Simulation summary

At the CCSD(T)//ωB97X-D3(BJ) level, the gas-phase dissociative electron attachment e⁻ + AlMe2(CH2tBu) → AlMe2⁻ + CH2tBu (remark: not checked against measurements) shows a reaction threshold energy from thermochemistry at 0 K of 2.43 eV.

At the ωB97M-V//ωB97X-D3(BJ) level, the gas-phase dissociative electron attachment e⁻ + CoCp(vtms) → Co(vtms)⁻ + Cp (vtms: vinyltrimethylsilane) (remark: not checked against measurements; a ground state's spin is unsure; spin-contaminated) shows a reaction threshold energy from thermochemistry at 0 K of 3.52 eV.

According to ωB97M-V//ωB97X-D3(BJ), gas-phase formation of a rearranged NiPr2⁺ ion via e⁻ + MoF5(NiPr2) → MoF5 + NiPr2⁺ + 2e⁻ (remark: not checked against measurements) has a reaction threshold energy from thermochemistry at 0 K of 6.39 eV.

According to r2SCAN-D4//ωB97X-D3(BJ), gas-phase dissociative attachment (e + Cr(CO)4(PH3) → PH3 + Cr(CO)4⁻) (remark: not checked against measurements) has a reaction threshold energy from thermochemistry at 0 K of -0.57 eV.

At the CCSD(T)//ωB97X-D3(BJ) level, the gas-phase dissociative electron attachment e⁻ + BCpMe2 → BCpMe⁻ + CH3 (remark: not checked against measurements) shows a reaction threshold energy from thermochemistry at 0 K of 2.93 eV.

According to r2SCAN-D4//ωB97X-D3(BJ), the gas-phase dissociative ionization e⁻ + TeCl(OtBu) → Te(OtBu) + Cl⁺ + 2 e⁻ (remark: not checked against measurements) has a reaction threshold energy from thermochemistry at 0 K of 15.79 eV.

According to ωB97M-V//ωB97X-D3(BJ), the gas-phase ion-pair formation e⁻ + Hdmae → NMe2⁺ (rearranged) + CH2CH2OH⁻ + e⁻ (parent molecule: 2-dimethylaminoethanol) (remark: not checked against measurements) has a reaction threshold energy from thermochemistry at 0 K of 8.51 eV.

At the PBE0-D3(BJ)//ωB97X-D3(BJ) level, the gas-phase dissociative electron attachment e⁻ + Si(OMe)3(Me-amd) → Si(OMe)2(Me-amd)⁻ (rearranged) + OCH3 (Me-amd: N,N'-dimethylacetamidinato) (remark: not checked against measurements) shows a reaction threshold energy from thermochemistry at 0 K of 3.72 eV.

According to CCSD(T)//ωB97X-D3(BJ), the gas-phase dissociative electron attachment e⁻ + Ta(NEt)Br3 → TaBr3 + NEt⁻ (remark: not checked against measurements; a ground state's spin is unsure; spin-contaminated) has a reaction threshold energy from thermochemistry at 0 K of 6.27 eV.

At the r2SCAN-D4//ωB97X-D3(BJ) level, the gas-phase ion-pair formation e⁻ + Cu(acac)(PMe3) → Cu(PMe3)⁺ + acac⁻ + e⁻ (acac: acetylacetonato) (remark: not checked against measurements) shows a reaction threshold energy from thermochemistry at 0 K of 7.01 eV.

According to B2GP-PLYP-D3(BJ)//ωB97X-D3(BJ), the process e⁻ + YCl2(NiPr2) → YCl2 + NiPr2⁻ (dissociative attachment, gas phase) (remark: not checked against measurements) has a reaction threshold energy from thermochemistry at 0 K of 3.25 eV.

According to CCSD(T)//ωB97X-D3(BJ), the gas-phase dissociative ionization e⁻ + GeH2(NMe2) → GeH2 + NMe2⁺ (rearranged) + 2 e⁻ (remark: not checked against measurements) has a reaction threshold energy from thermochemistry at 0 K of 7.86 eV.

According to B2GP-PLYP-D3(BJ)//ωB97X-D3(BJ), the gas-phase dissociative ionization e⁻ + Ir(NMe2)3 → Ir(NMe2)2 + NMe2⁺ (rearranged) + 2 e⁻ (remark: not checked against measurements) has a reaction threshold energy from thermochemistry at 0 K of 8.88 eV.

At the B2GP-PLYP-D3(BJ)//ωB97X-D3(BJ) level, the gas-phase dissociative ionization e⁻ + Cr(CO)4(CNMe) → Cr(CO)4 + CNMe⁺ + 2 e⁻ (CNMe: methyl isocyanide) (remark: this method's mean absolute error is over its lab check's limit) shows a reaction threshold energy from thermochemistry at 0 K of 13.38 eV.

At the r2SCAN-D4//ωB97X-D3(BJ) level, the gas-phase dissociative electron attachment e⁻ + Cr(CO)4(PMe3) → Cr(CO)3(PMe3)⁻ + CO (remark: not checked against measurements; a ground state's spin is unsure) shows a reaction threshold energy from thermochemistry at 0 K of 0.77 eV.

According to r2SCAN-D4//ωB97X-D3(BJ), the gas-phase dissociative electron attachment e⁻ + Ru(CO)4(NCMe) → Ru(CO)3(NCMe)⁻ (rearranged) + CO (NCMe: acetonitrile) (remark: not checked against measurements) has a reaction threshold energy from thermochemistry at 0 K of -0.01 eV.